crystal & space group & system & functional & remark & result & measured \\
\hline
MnFeCo6 & I4/mmm & - & MEAM (force field) & - & energy per atom referenced to the Cmmm atomic arrangement -1.607 meV/atom & - \\
ordered Sn0.25Ge0.75S0.25Te0.25Se0.5 & Amm2 & - & HSE06 & doubtful: it includes the strain energy of another functional's geometry & energy difference ΔE with respect to the Pm arrangement having 62% dissimilar-atom pairs 13.34 meV/atom & - \\
Ca2CrN3 & P-1 & - & PBEsol & - & formation energy -1.11 eV/atom & - \\
Fe6CSi2 & P-62m & no spin & r²SCAN & - & volume per atom 9.7 Å³/atom & - \\
B2Al4N3As3 & Cm & - & PBEsol & - & formation energy -0.33 eV/atom & - \\
ordered LiTaSe0.5Te1.5 & P3m1 & - & PBEsol & - & C13 35.70 GPa; C33 85.68 GPa; C44 35.58 GPa; VRH Poisson's ratio 0.229; longitudinal sound speed in the polycrystalline material 3.689 km s⁻¹; transverse acoustic velocity vT in polycrystalline form 2.187 km s⁻¹ & - \\
Co5Cu4Ge2Sb & P3m1 & - & PBEsol & - & ρ 9.396 g cm⁻³; mean nearest-neighbour (NN) spacing 2.431 angstrom; lattice parameter a 4.010 angstrom; c 10.35 angstrom; mean first-shell distance ⟨R⟩ for the Co site 2.631 angstrom & - \\
WAlO4 & C2/m & +2% biaxial strain in the (100) plane & LDA & doubtful & CBM effective mass 2.06 m_e & - \\
RaMoF6 & R-3m & +2% biaxial strain in the (11-20) plane, other dimensions held & r2SCANh & - & largest atomic spin magnetic moment 1.720 Bohr magnetons & - \\
TaS2 & Pa-3 & - & MS-PBEl & doubtful: it includes the strain energy of another functional's geometry & formation energy -0.46 eV/atom & TaS2 (phase not stated): formation enthalpy -84.6 kcal/mol (298 K) \\
Y2TaN3O & Immm & - & HSE06 & - & computed minimum vertical band gap 1.212 eV; hole eff. mass (directional harmonic avg.) 0.302 m_e & - \\
Ag2CdGeS2Se2 & Fmm2 & - & LDA & doubtful: it includes the strain energy of another functional's geometry & formation energy -0.27 eV/atom & - \\